DFT results

1. a-Al₂O₃ with an OH site density of 7.2 sites/nm², reaction Mo(CO)6 → Mo(CO)5* + CO at a full inhibitor layer of octylphosphonic acid (bound by OctPO3H2 → OctPO3H2*; 4.5 per nm²), lateral cell area 1.11 nm², under 10 Pa of gas: transition-state theory on rev-vdW-DF2//r2SCAN+rVV10 (remark: not checked against measurements; a structure isn't fully relaxed; from a constrained structure, not a true saddle; one patch of a glass that a learned potential made; the final products' energy is unknown; the reference layer relaxed to a lower form; the slab has a lower form; with estimated vibrations) log10 of the net rate per site in s⁻¹, ignoring competing reactions (150 °C) -79.6, log10 of the net rate per site in s⁻¹, ignoring competing reactions (250 °C) -64.5, log10 of the net rate per site in s⁻¹, ignoring competing reactions (350 °C) -54.2
2. clean (100) facet of Cu, reaction [C4H9S]* + Ru(EtCp)2 → EtCp* + [C4H9S]Ru(EtCp) (Ru(EtCp)2 = bis(ethylcyclopentadienyl)ruthenium) at a full inhibitor layer of butanethiol (bound by BuSH → C4H9S* + ½ H2; 5.9 per nm²), lateral cell area 1.01 nm², under 10 Pa of gas: transition-state theory on rev-vdW-DF2//r2SCAN+rVV10 (remark: not checked against measurements; a surface atom is drawn up, over an unknown barrier; an inhibitor lifts off the surface, over an unknown barrier; crowded by its periodic images; from a constrained structure, not a true saddle; the final products' energy is unknown; with estimated vibrations) log10 of the net rate per site in s⁻¹, ignoring competing reactions (150 °C) -50.2, log10 of the net rate per site in s⁻¹, ignoring competing reactions (250 °C) -40.7, log10 of the net rate per site in s⁻¹, ignoring competing reactions (350 °C) -34.3
3. a-SiO₂ with an OH site density of 4.1 sites/nm², reaction C10H23OSi* + H* → C10H24OSi at a full inhibitor layer of (dimethylamino)dimethyl(octyl)silane (bound by SiMe2(nOct)(NMe2) + H* → SiC10H23* + C2H7N; 2.8 per nm²), slab cell with a surface area of 1.45 nm²: transition-state theory on HSE06-D3(BJ)//r2SCAN+rVV10 (remark: r2SCAN+rVV10 missed its lab check on layers' densities and losses; a higher saddle may lie on the way; an unconfirmed saddle; one patch of a glass that a learned potential made; the loss may only thin the layer; the slab has a lower form; with estimated vibrations) log10 of the net rate per site in s⁻¹, ignoring competing reactions (150 °C) -15.1, log10 of the net rate per site in s⁻¹, ignoring competing reactions (250 °C) -8.3, log10 of the net rate per site in s⁻¹, ignoring competing reactions (350 °C) -3.7, log10 of the net rate per site in s⁻¹, ignoring competing reactions (450 °C) -0.5
4. a-HfO₂ with an OH site density of 6.7 sites/nm², tetrakis(dimethylamido)hafnium adsorbed on a full inhibitor layer of benzoic acid (bound by PhCOOH + OH* → C7H5O2* + H2O; 5.0 per nm²), less one molecule per cell,, slab cell with a surface area of 1.19 nm²: rev-vdW-DF2//r2SCAN+rVV10 (remark: not checked against measurements; one patch of a glass that a learned potential made) molecular adsorption energy (negative if bound) -0.65 eV